Calculated properties

compound	space group	case	functional	remark	result
PtTeSe4	C2/m	Se vacancy, site 4i at 0.13 0 0.35, in the growth that favours it most	r2SCAN+rVV10 with HSE06 band edges	further charges may be stable	E_form (EF at midgap) 0.85 eV
orthorhombic cobalt diselenide(1 1 0) surface	-	terminated by Se over Se	r2SCAN	-	electron work function 5.34 eV
ferroelectric orthorhombic hafnium dioxide	-	W(Hf) defect	PBE0	some electrons of W_Hf(-4) may be the host's own; some electrons of W_Hf(-6) may be the host's own; W_Hf(-6) may not be converged; the host may rearrange around W_Hf(-6)	transition level (4−/6−) above Ev 6.20 eV
Cu2CdSiSe2S2	C2	Cu migration by the interstitial mechanism, charge: 1, path: the easiest	HSE06 on a learned potential's paths	-	activation barrier for hopping 0.35 eV